Calculated properties

## thermal ALD of TiAl on Al-terminated γ-TiAl(110) from Ti(N(CH3)2)3Cp, then Al(CH3)2Cl, then H2, doses: 10 Pa for 2 s then 100 Pa for 10 s then 100 Pa for 10 s, with 5 s purges
a mean-field microkinetic model on rev-vdW-DF2 (worse than guessing on published processes) results
remark: this model missed its lab check; the model has no sink for the precursor's carbon, so any that stays limits growth; no growth of TiAl, with solid TiC favoured; that may be false, as this functional puts deposition too far uphill
net Al atom uptake per ALD cycle at 200 °C: 0.00 atoms/nm²
net Ti atom uptake per ALD cycle at 200 °C: 0.00 atoms/nm²

## thermal ALD of Al$_{3}$Sc on Al/Sc-terminated Al$_{3}$Sc(111) using ScCl$_{3}$ and then AlH(CH$_{3}$)$_{2}$, doses: 10 Pa for 2 s then 100 Pa for 10 s, with 5 s purges
a mean-field microkinetic model on RPBE//rev-vdW-DF2 (worse than guessing on published processes) results
remark: this model missed its lab check; saturation is unsure, as dense layers rebuild the surface; the cycles deposit an excess of the co-reactant's metal, with solid C favoured; the co-reactant alone keeps depositing its own metal
net Al atom uptake per ALD cycle at 200 °C: 11 atoms/nm²
net Sc atom uptake per ALD cycle at 200 °C: 0.10 atoms/nm²
net Al atom uptake per ALD cycle at 300 °C: 1000 atoms/nm²
net Sc atom uptake per ALD cycle at 300 °C: 0.082 atoms/nm²

## RhAl thermal ALD on Al/Rh-terminated RhAl(110) using sequential pulses of [RhCl(PF3)2]2, Al(CH3)3 and H2, doses: 10 Pa for 2 s then 100 Pa for 10 s then 100 Pa for 10 s, with 5 s purges
a mean-field microkinetic model on RPBE//rev-vdW-DF2 (worse than guessing on published processes) results
remark: this model missed its lab check; growth from the precursor alone may be false; self-limited growth, off the film's composition
net Al atom uptake per ALD cycle at 200 °C: 0.00 atoms/nm²
net Rh atom uptake per ALD cycle at 200 °C: 14 atoms/nm²
net Al atom uptake per ALD cycle at 300 °C: 0.071 atoms/nm²
net Rh atom uptake per ALD cycle at 300 °C: 16 atoms/nm²

## thermal ALD of CoAl on Al/Co-terminated CoAl(110) from Co(Me-amd)2, then Al(N(CH3)2)3, then H2, doses: 10 Pa for 2 s then 100 Pa for 10 s then 100 Pa for 10 s, with 5 s purges, Me-amd: N,N'-dimethylacetamidinate
a mean-field microkinetic model on r²SCAN+rVV10//rev-vdW-DF2 (worse than guessing on published processes) results
remark: this model missed its lab check; the model has no sink for the precursor's carbon, so any that stays limits growth; the precursor may be bound too weakly, as this method favours another spin; the slab's lower magnetic state isn't used; self-limited growth, with solid AlN favoured; not yet steady
net Al atom uptake per ALD cycle at 200 °C: 0.34 atoms/nm²
net Co atom uptake per ALD cycle at 200 °C: 0.34 atoms/nm²

## thermal ALD of RuAl on Al-terminated RuAl(100) from Ru(tmm)(CO)3, then Al(CH3)2Cl, then H2, doses: 10 Pa for 2 s then 100 Pa for 10 s then 100 Pa for 10 s, with 5 s purges, tmm: trimethylenemethane
a mean-field microkinetic model on rev-vdW-DF2 (worse than guessing on published processes) results
remark: this model missed its lab check; growth from the precursor alone may be false; the model has no sink for the precursor's carbon, so any that stays limits growth; no growth of RuAl, with solid C favoured; that may be false, as this functional puts deposition too far uphill
net Al atom uptake per ALD cycle at 100 °C: 0.00 atoms/nm²
net Ru atom uptake per ALD cycle at 100 °C: 0.00 atoms/nm²
net Al atom uptake per ALD cycle at 300 °C: 0.031 atoms/nm²
net Ru atom uptake per ALD cycle at 300 °C: 0.014 atoms/nm²

## thermal ALD of IrAl on Al/Ir-terminated IrAl(110) from Ir(C2H4)2Cp, then AlH3(N(CH3)3), doses: 10 Pa for 2 s then 100 Pa for 10 s, with 5 s purges
a mean-field microkinetic model on rev-vdW-DF2 (worse than guessing on published processes) results
remark: this model missed its lab check; the model has no sink for the precursor's carbon, so any that stays limits growth; the cycles deposit an excess of the co-reactant's metal, off the film's composition, with solid C favoured; the co-reactant alone keeps depositing its own metal
net Al atom uptake per ALD cycle at 300 °C: 160000 atoms/nm²
net Ir atom uptake per ALD cycle at 300 °C: 0.58 atoms/nm²
net Al atom uptake per ALD cycle at 400 °C: 4.5e+06 atoms/nm²
net Ir atom uptake per ALD cycle at 400 °C: 2.1 atoms/nm²